{"compound": "α-cristobalite SiO₂(101) surface with 4.9 single silanol groups per nm²", "system": "C atom (in C4H11N2, which has no bond to the surface; bonded to 2 N and C) of reacted N,N'-dimethylacetamidine (turned into C4H11N2 (with H from the slab, with no bond to the surface)), θ = 0.61 nm⁻²", "method": "r²SCAN on r²SCAN+rVV10 geometries", "remark": "other products may be lower; less sure, as electrons probably drifted into a level that the hole pulls down", "Q_Bader of C (final state, incl. core-hole charge) [e]": -0.14, "adsorbate Bader electron gain in the core-hole state (overstates charge transfer)": 0.13}